- stannous telluride (space group #166), in the GeTe lattice: DFT (PBEsol) mean distance to the nearest neighbour 2.971 Å, mean distance from the Sn site to its 6 nearest neighbours 2.971 Å
- Br1 Cs1 Ge1 I2 (space group #47), +1.6% biaxial strain in (001), no Poisson relaxation: DFT (PBEsol) mean distance to the nearest neighbour 3.109 Å, shortest distance from I to its first shell of neighbours 3.010 Å, longest distance from I to its first shell of neighbours 3.010 Å
- La4AgAuCu2Se8 (space group P2), +3% uniaxial strain along [010], other dimensions held: DFT (PBEsol) mean distance to the nearest neighbour 2.607 Å, shortest distance from Cu to its first shell of neighbours 2.399 Å, longest distance from Cu to its first shell of neighbours 2.432 Å
- magnesium metagermanate (space group #12), in the MgSiO3 lattice: DFT (PBE) mean distance to the nearest neighbour 1.785 Å, mean distance from the Ge site to its 4 nearest neighbours 1.765 Å
- Pd1 Sn1 (space group #62), +2% biaxial strain in (100), no Poisson relaxation: r2SCAN meta-GGA mean distance to the nearest neighbour 2.690 Å, shortest distance from Pd to its first shell of neighbours 2.690 Å, longest distance from Pd to its first shell of neighbours 3.274 Å
- Nb1 Si4 W1 (space group #12), uniaxial ε_[010] = +1.5%, ε⊥ = 0: DFT (PBE) mean distance to the nearest neighbour 2.666 Å, shortest distance from W to its first shell of neighbours 2.660 Å, longest distance from W to its first shell of neighbours 2.685 Å
- elemental antimony, freestanding sheet: DFT (PBE) mean distance to the nearest neighbour 2.858 Å, height between the outermost atoms 2.819 Å, lattice constant a 4.365 Å, lattice constant b 4.872 Å, mean distance from the Sb site to its 3 nearest neighbours 2.912 Å
- PdPtNi2 (space group Pmm2), on the lattice of FePtNi2: DFT (PBEsol) mean distance to the nearest neighbour 2.522 Å, mean distance from the Pd site to its 12 nearest neighbours 2.579 Å
- Na3As-type trisodium antimonide, +1.5% biaxial strain in (0001), no Poisson relaxation: DFT (PBEsol) mean distance to the nearest neighbour 3.121 Å, shortest distance from Sb to its first shell of neighbours 3.108 Å, longest distance from Sb to its first shell of neighbours 3.488 Å
- Fe1 Mn3 Si4 (space group #146), [0001]–[11-20] shear strain: +1.5%: DFT-LDA mean distance to the nearest neighbour 2.244 Å, shortest distance from Mn to its first shell of neighbours 2.244 Å, longest distance from Mn to its first shell of neighbours 2.743 Å
- zinc tin diphosphide (space group #122), in the ZnGeP2 lattice: r2SCAN meta-GGA mean distance to the nearest neighbour 2.308 Å, mean distance from the Sn site to its 4 nearest neighbours 2.431 Å
- α-anhydrous magnesium sulfate, [010]–[100] shear strain: +3.6%: DFT (PBE) mean distance to the nearest neighbour 1.574 Å, shortest distance from O to its first shell of neighbours 1.466 Å, longest distance from O to its first shell of neighbours 1.513 Å
- Bi2 Sb4 Te9, freestanding sheet, +1% in-plane biaxial strain: DFT (PBE) mean distance to the nearest neighbour 3.063 Å, height between the outermost atoms 7.456 Å, shortest distance from Bi to its first shell of neighbours 3.097 Å, longest distance from Bi to its first shell of neighbours 3.267 Å
- CaWO4 (space group I41/a), -3% biaxial strain in the (001) plane, other dimensions held: DFT (PBE) mean distance to the nearest neighbour 1.904 Å, shortest distance from Ca to its first shell of neighbours 2.407 Å, longest distance from Ca to its first shell of neighbours 2.443 Å
- Au1 In3 (space group #223), in the AuTl3 lattice: r2SCAN meta-GGA mean distance to the nearest neighbour 3.086 Å, mean distance from the In site to its 14 nearest neighbours 3.483 Å
- Ga2 Ge1 O6 Zn1 (space group #187), in the ZnIn2GeO6 lattice: r2SCAN meta-GGA mean distance to the nearest neighbour 1.948 Å, mean distance from the Ga site to its 6 nearest neighbours 2.186 Å
- MoSTe (space group R3m), +3.6% biaxial strain in the (0001) plane, other dimensions held: PBE+D3(BJ) mean distance to the nearest neighbour 2.545 Å, shortest distance from S to its first shell of neighbours 2.451 Å, longest distance from S to its first shell of neighbours 2.451 Å
- HgCd3S3Te (space group Cm), on the lattice of HgZn3S3Te: DFT (PBEsol) (remark: doubtful: a control may not isolate what it is meant to, or may not be quite as described) mean distance to the nearest neighbour 2.461 Å, mean distance from the Cd site to its 4 nearest neighbours 2.524 Å
- Al2 As1 P1 (space group #156), +3% biaxial strain in (0001), no Poisson relaxation: DFT (PBE) mean distance to the nearest neighbour 2.452 Å, shortest distance from As to its first shell of neighbours 2.505 Å, longest distance from As to its first shell of neighbours 2.513 Å
- Ir2 O8 Ru1 Ti1 (space group #47), +2% biaxial strain in (001), no Poisson relaxation: DFT (PBE) mean distance to the nearest neighbour 2.003 Å, shortest distance from Ru to its first shell of neighbours 2.007 Å, longest distance from Ru to its first shell of neighbours 2.013 Å
- Al2 Ga1 O6 Sc1 (space group #8), in the LuGaAl2O6 lattice: DFT (PBEsol) mean distance to the nearest neighbour 1.843 Å, mean distance from the Sc site to its 6 nearest neighbours 2.127 Å
- Ag1 Pb1 Pt1 (space group #74), [010]–[100] shear strain: +2.25%: DFT-LDA mean distance to the nearest neighbour 2.794 Å, shortest distance from Pb to its first shell of neighbours 3.004 Å, longest distance from Pb to its first shell of neighbours 3.452 Å
- In5 N2 P3 (space group #8), -3% biaxial strain in (11-20), no Poisson relaxation: r2SCAN meta-GGA mean distance to the nearest neighbour 2.281 Å, shortest distance from P to its first shell of neighbours 2.433 Å, longest distance from P to its first shell of neighbours 2.487 Å
- Fe1 H2 Sn1 (space group #65): DFT (PBEsol) (remark: doubtful) mean distance to the nearest neighbour 1.898 Å, lattice constant b 7.276 Å, lattice constant c 3.515 Å